clean (0001) surface of ruthenium, trimethoxy(propyl)silane adsorbed, 1.01 nm² cell, gas at 10 Pa / transition-state theory on rev-vdW-DF2//r2SCAN+rVV10 (remark: this method missed its lab check on desorption) / log10 θ_mol,eq (fractional, non-reactive) at 250 °C: -2.7
methylated amorphous SiO2 (a model of SiOCH), with 2.8 Si-CH3 and 1.4 OH per nm², PH3 adsorbed, 1.45 nm² cell, gas at 10 Pa / transition-state theory on ωB97M-V//r2SCAN+rVV10 (remark: not checked against measurements; one patch of a glass that a learned potential made; the slab may have a lower form) / log10 θ_mol,eq (fractional, non-reactive) at 250 °C: -7.0
clean TiN(100) surface, bis(ethylbenzene)molybdenum adsorbed on a full inhibitor layer of aniline (bound by aniline → C6H6N* + ½ H2; 4.5 per nm²), less one molecule per cell,, 1.78 nm² cell, gas at 10 Pa / transition-state theory on rev-vdW-DF2//r2SCAN+rVV10 (remark: not checked against measurements; a structure isn't fully relaxed; with estimated vibrations) / log10 θ_mol,eq (fractional, non-reactive) at 250 °C: -8.2
amorphous Si3N4 with 4.3 NH2 and 4.3 NH per nm², isopropoxodimethylaluminium adsorbed, 1.16 nm² cell, gas at 10 Pa / transition-state theory on HSE06-D3(BJ)//r2SCAN+rVV10 (remark: not checked against measurements; one patch of a glass that a learned potential made; the slab has a lower form) / log10 θ_mol,eq (fractional, non-reactive) at 250 °C: 0.0
clean (110) surface of molybdenum, trimethoxy(propyl)silane adsorbed, 1.12 nm² cell, gas at 10 Pa / transition-state theory on rev-vdW-DF2//r2SCAN+rVV10 (remark: this method missed its lab check on desorption; the adsorbed molecule has a nearly broken bond) / log10 θ_mol,eq (fractional, non-reactive) at 250 °C: -0.8
amorphous Al2O3 film surface with an areal OH density of 7.2/nm², MoF6 adsorbed on a full inhibitor layer of butylphosphonic acid (bound by BuPO3H2 + OH* → PC4H10O3* + H2O; 5.4 per nm²), 1.11 nm² cell, gas at 10 Pa / transition-state theory on rev-vdW-DF2//r2SCAN+rVV10 (remark: not checked against measurements; one patch of a glass that a learned potential made; the reference layer relaxed to a lower form; the slab has a lower form; with estimated vibrations) / log10 θ_mol,eq (fractional, non-reactive) at 400 °C: -10.0
wurtzite-type CoO(0001) surface with a bridging OH coverage of 5.7 nm⁻² (model of the native oxide of Co), H2O adsorbed on a full inhibitor layer of acetylacetone (enol) (bound by Hacac + OH* → C5H7O2* + H2O; 2.8 per nm²), 1.40 nm² cell, gas at 10 Pa / transition-state theory on HSE06-D3(BJ)//r2SCAN+rVV10 (remark: r2SCAN+rVV10 missed its lab check on layers' densities and losses; includes a rearrangement of the surface) / log10 θ_mol,eq (fractional, non-reactive) at 250 °C: -4.3
clean (110) surface of tungsten, HfCl4 adsorbed on a full inhibitor layer of 1,3-dimethylimidazol-2-ylidene (bound by IMe → C5H7N2* + ½ H2; 3.4 per nm²), 1.48 nm² cell, gas at 10 Pa / transition-state theory on optB88-vdW//r2SCAN+rVV10 (remark: not checked against measurements; with estimated vibrations) / log10 θ_mol,eq (fractional, non-reactive) at 250 °C: -7.8
amorphous HfO2 film surface with an areal OH density of 6.7/nm², methoxo(methyl)bis(methylcyclopentadienyl)hafnium adsorbed on a full inhibitor layer of trimethoxy(propyl)silane (bound by Si(nPr)(OMe)3 + H* → SiC5H13O2* + CH4O; 2.5 per nm²), 1.19 nm² cell, gas at 10 Pa / transition-state theory on optB88-vdW//r2SCAN+rVV10 (remark: not checked against measurements; one patch of a glass that a learned potential made; with estimated vibrations) / log10 θ_mol,eq (fractional, non-reactive) at 250 °C: -5.2
hydroxylated m-ZrO2(-111), bridging OH coverage 4.5 nm⁻², H2 adsorbed on a full inhibitor layer of butylphosphonic acid (bound by BuPO3H2 + OH* → PC4H10O3* + H2O; 4.5 per nm²), 1.33 nm² cell, gas at 10 Pa / transition-state theory on HSE06-D3(BJ)//r2SCAN+rVV10 (remark: r2SCAN+rVV10 missed its lab check on layers' densities and losses; the reference surface relaxed to a lower form) / log10 θ_mol,eq (fractional, non-reactive) at 250 °C: -6.6
clean (111) surface of copper, bis(cyclopentadienyl)cobalt adsorbed on a full inhibitor layer of butanethiol (bound by BuSH → C4H9S* + ½ H2; 6.1 per nm²), 1.48 nm² cell, gas at 10 Pa / transition-state theory on rev-vdW-DF2//r2SCAN+rVV10 (remark: not checked against measurements; with estimated vibrations) / log10 θ_mol,eq (fractional, non-reactive) at 250 °C: -10.2
amorphous MoO3 with 4.1 OH per nm² (a model of molybdenum's native oxide), dichlorobis(cyclopentadienyl)hafnium adsorbed, 1.46 nm² cell, gas at 10 Pa / transition-state theory on HSE06-D3(BJ)//r2SCAN+rVV10 (remark: not checked against measurements; one patch of a glass that a learned potential made) / log10 θ_mol,eq (fractional, non-reactive) at 250 °C: -8.1
amorphous TiO2 film surface with an areal OH density of 4.1/nm², bis(ethylcyclopentadienyl)ruthenium adsorbed, 1.46 nm² cell, gas at 10 Pa / transition-state theory on optB88-vdW//r2SCAN+rVV10 (remark: not checked against measurements; one patch of a glass that a learned potential made) / log10 θ_mol,eq (fractional, non-reactive) at 250 °C: -0.7
Cu2O(100) with 5.6 bridging OH per nm² (a model of copper's native oxide), carrying the product of O-H* + Ru(PhEt)(Et-chd) → O-Ru(PhEt)(Et-chd·H)*, H2 adsorbed, 1.43 nm² cell, gas at 10 Pa / transition-state theory on HSE06-D3(BJ)//r2SCAN+rVV10 (remark: not checked against measurements) / log10 θ_mol,eq (fractional, non-reactive) at 250 °C: -6.8